Calculated properties

[HSE06] Mg₄Te₇O (R3) (remark: doubtful: it includes the strain energy of another functional's geometry): enthalpy of mixing ΔH_mix from the Pa-3 end members MgO₂ and MgTe₂ = 61.69 meV atom⁻¹